Computed values

[r2SCAN+rVV10] P63/mmc Ti2GaN(0001) on Pm-3m Cu3Au(100), fit 3: work of separation = 4.50 J/m², shortest distance across = 2.51 Å, contact potential = 0.318 eV